DFT results

1. SrGa4O7 in C2/c, monoclinic: r2SCAN meta-GGA magnetic moment per atom 0.00 μB/atom